Computed values

At the r2SCAN-D4/SMD//B3LYP-D4 level, the aqueous cleavage of the Ge-O bond of Ge(GeH3)3-OGeH3 (a cluster model of germanium's native oxide) by acid hydrolysis with H3O⁺ (3 added explicit waters, c(etchant) = 1 mol/L, along the associative path) (remark: this method missed its lab check) shows a Gibbs free energy of the reactant complex relative to the separated reactants at 25 °C of 14.9 kJ mol⁻¹, a ΔG(INT) vs. separated reactants (adduct, 25 °C) of 30.8 kJ mol⁻¹, a free-energy change from the separated reactants to the second transition state (Ge–O bond scission accompanied by hydrogen transfer) at 25 °C of 25.9 kJ mol⁻¹ and a ΔG_PC relative to isolated reactants (T = 25 °C) of 21.1 kJ mol⁻¹.
At the r2SCAN-D4/SMD//B3LYP-D4 level, F⁻ attack on a Si(OH)2F-OSi(OH)3 cluster representing SiO2 with Si–O bond rupture in aqueous medium (microsolvated with 1 extra H2O, 1 mol·L⁻¹ etchant, associative (via adduct)) (remark: this method missed its lab check; with so few waters the separated reactants lie too high, so the etchant seems too reactive) shows a Gibbs free energy of the reactant complex relative to the separated reactants at 25 °C of -51.1 kJ mol⁻¹, a free energy of the Si–F bond-forming transition state TS1 relative to the isolated reactants at 25 °C of -30.8 kJ mol⁻¹, a ΔG(INT) vs. separated reactants (adduct, 25 °C) of -52.1 kJ mol⁻¹, a ΔG_TS2 relative to the free reactants (Si-O breaking, T = 25 °C) of 9.7 kJ mol⁻¹ and a ΔG_PC relative to isolated reactants (T = 25 °C) of -47.7 kJ mol⁻¹.